First-principles data

At the r²SCAN molecular dynamics level, the recoil ejection of HCl from the surface of rearranged form of amorphous Al2O3 with OH, then modified (added HCl: 7.2 per nm²) (kick along the outward normal to the group HCl as a whole, which has no covalent bonds to the surface and whose Cl is outermost, 1.11 nm² cell at 0 K, one trajectory after a recoil of 0.3336 eV) (remark: may be off, as the trajectory didn't conserve energy well; a learned potential made the glass) shows a magnetic moment within the HCl's atomic spheres (at 40.3 fs) of 0.00 μB, a magnetic moment within the HCl's atomic spheres (at 83.8 fs) of 0.00 μB, a magnetic moment within the HCl's atomic spheres (at 134.8 fs) of 0.00 μB, a magnetic moment within the HCl's atomic spheres (at 191.8 fs) of 0.00 μB and a magnetic moment within the HCl's atomic spheres (at 254.8 fs) of 0.00 μB.